First-principles data

Calculations on monoclinic ordered Cd0.25Zn0.75Se0.25S0.25Te0.5 (Cm) with r2SCAN meta-GGA yield a cell volume per atom of 26 A^3/atom. With DFT (PBEsol), we obtain for monoclinic TiSi2O6 (C2) a cell volume per atom of 15 A^3/atom. With SevenNet-l3i5 (machine-learned potential), we obtain for orthorhombic CoNiCuAl3 (Amm2) a cell volume per atom of 12 A^3/atom. Calculations on Cd2SSe (Cm) with Stillinger-Weber (force field) yield a cell volume per atom of 26 A^3/atom. Calculations on monoclinic ordered InGa0.5Al0.5Se3 (Cm) with PET-OMat-S+D3(BJ) (machine-learned potential) yield a cell volume per atom of 27 A^3/atom. Calculations on cubic Ba2TiSnO6 (Fm-3m) with PBEsol+U yield a cell volume per atom of 13 A^3/atom. Calculations on orthorhombic Si3Ge2Sn (Imm2) with MACE-MPA-0 (machine-learned potential) yield a cell volume per atom of 24 A^3/atom. With r2SCAN meta-GGA, we obtain for hexagonal ordered Si0.5Ge0.5 (P63mc) a cell volume per atom of 21 A^3/atom.